First-principles data

Compound & Symmetry & System & Functional & Result \\
\hline
YGe$_2$ & Cmmm & wavelength: 633, thickness: 10 & DFT (PBEsol) & average C$_{abs}$/V of a small sphere in water (λ = 400–700 nm) 13.8 μm² per μm³; average C$_{abs}$/V of a small sphere in water (λ = 700–1350 nm) 3.9 μm² per μm³; average interband ε$_2$ from 800 to 2500 nm 57.6 \\
Ni$_2$Co$_3$O$_8$ & C2/m & - & r2SCAN meta-GGA & average C$_{abs}$/V of a small sphere in water (λ = 400–700 nm) 14.1 μm² per μm³ \\
ErUPt6 & P4/mmm & - & r²SCAN+rVV10 & average C$_{abs}$/V of a small sphere in water (λ = 400–700 nm) 6.1 μm² per μm³ \\
Bi$_2$Te & P-3m1 & - & r²SCAN+rVV10 & average C$_{abs}$/V of a small sphere in water (λ = 400–700 nm) 7.2 μm² per μm³ \\
Ca$_7$Sb$_3$N$_2$ & I4/mmm & wavelength: 633, thickness: 10 & DFT (PBEsol) & average C$_{abs}$/V of a small sphere in water (λ = 400–700 nm) 5.2 μm² per μm³; average C$_{abs}$/V of a small sphere in water (λ = 700–1350 nm) 7.9 μm² per μm³; average interband ε$_2$ from 800 to 2500 nm 7.0 \\
ordered SiTe$_{0.5}$Se$_{0.5}$ & Pm & - & r²SCAN+rVV10 & average C$_{abs}$/V of a small sphere in water (λ = 400–700 nm) 10.3 μm² per μm³ \\
Li3MgNi4O8 & R-3m & - & r2SCAN meta-GGA & average C$_{abs}$/V of a small sphere in water (λ = 400–700 nm) 11.7 μm² per μm³ \\
Y$_2$Mn$_5$Co$_{12}$ & R3m & wavelength: 633, thickness: 10 & r2SCAN meta-GGA & average C$_{abs}$/V of a small sphere in water (λ = 400–700 nm) 13.2 μm² per μm³; average C$_{abs}$/V of a small sphere in water (λ = 700–1350 nm) 5.0 μm² per μm³; average interband ε$_2$ from 800 to 2500 nm 41.0 \\
Sr$_2$CuMnO$_3$S & P4/nmm & - & r2SCAN meta-GGA & average C$_{abs}$/V of a small sphere in water (λ = 400–700 nm) 3.2 μm² per μm³ \\
PrY$_3$Zn$_2$ & P4/mmm & - & r2SCAN meta-GGA & average C$_{abs}$/V of a small sphere in water (λ = 400–700 nm) 17.9 μm² per μm³ \\
Sc$_5$MgIn$_3$ & P6$_3$/mcm & - & r2SCAN meta-GGA & average C$_{abs}$/V of a small sphere in water (λ = 400–700 nm) 18.7 μm² per μm³ \\
Sr$_4$Ir$_6$O$_{19}$ & I23 & - & r2SCAN meta-GGA & average C$_{abs}$/V of a small sphere in water (λ = 400–700 nm) 20.5 μm² per μm³ \\
Bi$_4$Ir$_6$O$_{19}$ & I23 & - & r2SCAN meta-GGA & average C$_{abs}$/V of a small sphere in water (λ = 400–700 nm) 8.3 μm² per μm³ \\
diplatinum silicide & I4/mmm & wavelength: 633, thickness: 10 & DFT (PBEsol) & average C$_{abs}$/V of a small sphere in water (λ = 400–700 nm) 20.4 μm² per μm³; average C$_{abs}$/V of a small sphere in water (λ = 700–1350 nm) 4.4 μm² per μm³; average interband ε$_2$ from 800 to 2500 nm 15.5 \\
Y2AgAl3 & Cm & wavelength: 633, thickness: 10 & DFT (PBEsol) & average C$_{abs}$/V of a small sphere in water (λ = 400–700 nm) 15.5 μm² per μm³; average C$_{abs}$/V of a small sphere in water (λ = 700–1350 nm) 5.9 μm² per μm³; average interband ε$_2$ from 800 to 2500 nm 36.5 \\
TiCuIn & Cmcm & - & r2SCAN meta-GGA & average C$_{abs}$/V of a small sphere in water (λ = 400–700 nm) 14.5 μm² per μm³ \\
ZrTa$_3$N$_4$ & Pm-3m & wavelength: 633, thickness: 10 & DFT (PBEsol) & average C$_{abs}$/V of a small sphere in water (λ = 400–700 nm) 15.6 μm² per μm³; average C$_{abs}$/V of a small sphere in water (λ = 700–1350 nm) 0.53 μm² per μm³; average interband ε$_2$ from 800 to 2500 nm 14.1 \\
orthorhombic Ti$_3$Sn & - & wavelength: 633, thickness: 10 & DFT (PBEsol) & average C$_{abs}$/V of a small sphere in water (λ = 400–700 nm) 14.8 μm² per μm³; average C$_{abs}$/V of a small sphere in water (λ = 700–1350 nm) 5.3 μm² per μm³; average interband ε$_2$ from 800 to 2500 nm 45.7 \\
CaMgSn & Pnma & - & r2SCAN meta-GGA & average C$_{abs}$/V of a small sphere in water (λ = 400–700 nm) 9.4 μm² per μm³ \\
Sc3Co2Ge3 & Cmcm & wavelength: 633, thickness: 10 & DFT (PBEsol) & average C$_{abs}$/V of a small sphere in water (λ = 400–700 nm) 14.8 μm² per μm³; average C$_{abs}$/V of a small sphere in water (λ = 700–1350 nm) 5.7 μm² per μm³; average interband ε$_2$ from 800 to 2500 nm 32.2 \\
Cr3SiB4 & Pmmm & wavelength: 633, thickness: 10 & DFT (PBEsol) & average C$_{abs}$/V of a small sphere in water (λ = 400–700 nm) 14.8 μm² per μm³; average C$_{abs}$/V of a small sphere in water (λ = 700–1350 nm) 3.5 μm² per μm³; average interband ε$_2$ from 800 to 2500 nm 32.7 \\
ordered PtIn$_{0.5}$Ga$_{0.5}$ & Pmmn & wavelength: 920, thickness: 10 & r2SCAN meta-GGA & average C$_{abs}$/V of a small sphere in water (λ = 400–700 nm) 15.7 μm² per μm³; average C$_{abs}$/V of a small sphere in water (λ = 700–1350 nm) 7.1 μm² per μm³; average interband ε$_2$ from 800 to 2500 nm 20.4 \\
CaMg$_4$Ir & Pmma & wavelength: 633, thickness: 10 & DFT (PBEsol) & average C$_{abs}$/V of a small sphere in water (λ = 400–700 nm) 24.8 μm² per μm³; average C$_{abs}$/V of a small sphere in water (λ = 700–1350 nm) 4.7 μm² per μm³; average interband ε$_2$ from 800 to 2500 nm 43.7 \\
ordered ScTe$_{0.5}$S$_{0.5}$ & R3m & - & r2SCAN meta-GGA & average C$_{abs}$/V of a small sphere in water (λ = 400–700 nm) 19.8 μm² per μm³ \\
hexagonal palladium monotelluride & - & wavelength: 633, thickness: 10 & DFT (PBEsol) & average C$_{abs}$/V of a small sphere in water (λ = 400–700 nm) 32.7 μm² per μm³; average C$_{abs}$/V of a small sphere in water (λ = 700–1350 nm) 3.4 μm² per μm³; average interband ε$_2$ from 800 to 2500 nm 40.9 \\
Sc4Zn & I4/mmm & wavelength: 633, thickness: 10 & DFT (PBEsol) & average C$_{abs}$/V of a small sphere in water (λ = 400–700 nm) 20.5 μm² per μm³; average C$_{abs}$/V of a small sphere in water (λ = 700–1350 nm) 7.3 μm² per μm³; average interband ε$_2$ from 800 to 2500 nm 34.4 \\
ZrMnPt6 & Fm-3m & - & r2SCAN meta-GGA & average C$_{abs}$/V of a small sphere in water (λ = 400–700 nm) 8.4 μm² per μm³ \\
Ti$_2$Si & I4/mcm & wavelength: 633, thickness: 10 & DFT (PBEsol) & average C$_{abs}$/V of a small sphere in water (λ = 400–700 nm) 14.8 μm² per μm³; average C$_{abs}$/V of a small sphere in water (λ = 700–1350 nm) 4.7 μm² per μm³; average interband ε$_2$ from 800 to 2500 nm 37.2 \\
Cu2ZnGeTe3Se & Cm & - & r²SCAN+rVV10 & average C$_{abs}$/V of a small sphere in water (λ = 400–700 nm) 7.6 μm² per μm³ \\